1. KCuTiSe3 (Cmcm): DFT-HSE06 average volume per atom 23.0 Å³ per atom
2. Zr2Pb (I4/mmm): DFT-r2SCAN average volume per atom 23.6 Å³ per atom
3. Na3Li4Cu2Br11 (P-1): DFT-r2SCAN calculated E_gap 0.97 eV
4. N2IO6Br (P1): rev-vdW-DF2 density ρ 3.08 g/cm³
5. Lu2O2S (lutetium oxysulfide) (Pnma): DFT-r2SCAN ΔEf -3.35 eV/atom
6. ZnFe2S4 (I-4): DFT-r2SCAN calculated E_gap 0.80 eV
7. Ba2Mn2CuP3 (P63/mmc): DFT-r2SCAN total magnetic moment per atom 0.00 μB per atom
8. NdMgAg2 (Fm-3m): DFT-PBE ΔEf -0.29 eV/atom
9. LuMgCo4 (F-43m): DFT-r2SCAN density ρ 8.61 g/cm³, E_hull (compound itself excluded from the hull) 2 meV atom⁻¹, cohesive energy 4.28 eV/atom, density of states at the Fermi level 1.02 per eV per atom
10. LiScSiO4 (Cmcm): DFT-HSE06 calculated direct band gap 5.37 eV
11. ThCu2P2 (P-3m1): DFT-PBE density ρ 7.69 g/cm³, E_hull (compound itself excluded from the hull) -63 meV atom⁻¹, cohesive energy 4.85 eV/atom
12. Rb5Mn3F14 (I4/mmm): r2SCAN+U average volume per atom 17.6 Å³ per atom